According to PW91, AlO₃Y [#167] (+1.5% biaxial strain in the (0001) plane, other dimensions held) has a strain energy of 7.101 meV/atom and an average in-plane stress (tensile positive) of 7.303 GPa.
At the GFN1-xTB (tight binding) level, GeNi₄Si₃ [#6] (+3% biaxial strain in the (001) plane, other dimensions held) (remark: doubtful: it relaxed to a cell whose proportions differ from the given one's by over 8%) shows a strain energy of 16.06 meV/atom and an average in-plane stress (tensile positive) of 5.338 GPa.
At the PET-MAD-S 1.6 (machine-learned potential) level, GeSi₅ [#119] (-1.5% biaxial strain in the (110) plane) shows a strain energy of 4.109 meV/atom and an average in-plane stress (tensile positive) of -2.213 GPa.
According to DFT-LDA, Ca₂O₆ScV [#87] (-2% biaxial strain in the (001) plane) has a strain energy of 9.142 meV/atom and an average in-plane stress (tensile positive) of -6.957 GPa.
According to rigid-ion Morse (force field), alpha-quartz GeO₂ (+1.2% biaxial strain in the (0001) plane) has a strain energy of 0.518 meV/atom and an average in-plane stress (tensile positive) of 0.413 GPa.
At the SevenNet-0 (machine-learned potential) level, OZn (+3.6% shear strain between [1-100] and [0001]) shows a strain energy of 1.752 meV/atom and a shear stress of 1.258 GPa.
According to SevenNet-0 (machine-learned potential), CdCoF₄ [#65] (+3% shear strain between [001] and [100]) has a strain energy of 1.145 meV/atom and a shear stress of 0.846 GPa.
At the GGA-PBEsol level, a sheet of WMoTe4 (+2% biaxial strain in its plane) shows a strain energy of 10.94 meV/atom and an average in-plane stress (tensile positive) of 2.391 N/m.
According to PW91, GeSi2 [Imm2] (+1.6% biaxial strain in the (001) plane) has a strain energy of 5.059 meV/atom and an average in-plane stress (tensile positive) of 2.309 GPa.
According to PBEsol+D3, GaIn₃PSb₃ [#25] (+2.25% biaxial strain in the (001) plane, other dimensions held) has a strain energy of 10.69 meV/atom and an average in-plane stress (tensile positive) of 2.344 GPa.
At the GGA-PBEsol level, MgNbO₆Ta [#113] (-3.6% biaxial strain in the (001) plane, other dimensions held) shows a strain energy of 42.32 meV/atom and an average in-plane stress (tensile positive) of -17.49 GPa.
According to DFT-LDA, Au₃IPRb [#156] (+4.5% shear strain between [11-20] and [0001]) (remark: doubtful: it relaxed to a cell whose proportions differ from the given one's by over 8%) has a strain energy of 2.703 meV/atom and a shear stress of 0.712 GPa.
At the PET-OMAD-S+D3(BJ) (machine-learned potential) level, AlAsGa₃P₃ [#160] (+3% biaxial strain in the (0001) plane) shows a strain energy of 18.58 meV/atom and an average in-plane stress (tensile positive) of 4.755 GPa.
At the PET-OMAD-S (machine-learned potential) level, Ti4CdAlC2 [P-6m2] (-1.6% biaxial strain in the (10-10) plane) shows a strain energy of 6.012 meV/atom and an average in-plane stress (tensile positive) of -4.316 GPa.
According to GGA-PBE, AlGaO₃ [#8] (+1.5% uniaxial strain along [100]) has a strain energy of 1.055 meV/atom and a uniaxial normal stress (compression negative) of 2.385 GPa.
According to GGA-PBEsol, H₆Na₂Pt [#225] (+3% biaxial strain in the (001) plane) has a strain energy of 2.471 meV/atom and an average in-plane stress (tensile positive) of 1.370 GPa.
According to EAM (force field), Cu₅W [#182] (+1.8% shear strain between [1-100] and [11-20]) has a strain energy of -11.07 meV/atom and a shear stress of -3.726 GPa.
According to GGA-PBE, SeTe₃Zn₄ [#160] (-1.5% uniaxial strain along [0001]) has a strain energy of 1.599 meV/atom and a uniaxial normal stress (compression negative) of -1.153 GPa.
At the PET-OMAD-S (machine-learned potential) level, Ge₃N₈Si₃ [#44] (+2.25% shear strain between [001] and [010]) shows a strain energy of 3.757 meV/atom and a shear stress of 5.837 GPa.
According to PET-OMAD-S (machine-learned potential), a sheet of HfSn3Se8 (-2% biaxial strain in its plane) has a strain energy of 8.010 meV/atom and an average in-plane stress (tensile positive) of -1.613 N/m.
According to r²SCAN, GeSi₃Ti₂ [#21] (-0.75% uniaxial strain along [001]) has a strain energy of 0.962 meV/atom and a uniaxial normal stress (compression negative) of -2.809 GPa.
At the PET-MAD-S 1.6 (machine-learned potential) level, phenacite-type Ge₃N₄ (-0.75% biaxial strain in the (0001) plane) shows a strain energy of 1.731 meV/atom and an average in-plane stress (tensile positive) of -3.000 GPa.
According to PET-MAD-S 1.6+D3(BJ) (machine-learned potential), karrooite (MgO₅Ti₂) [#63] (+0.5% biaxial strain in the (001) plane) has a strain energy of 0.636 meV/atom and an average in-plane stress (tensile positive) of 1.785 GPa.
According to PBE+D3(BJ), wurtzite InSb [P63mc] (+0.75% shear strain between [0001] and [11-20]) has a strain energy of 0.093 meV/atom and a shear stress of 0.112 GPa.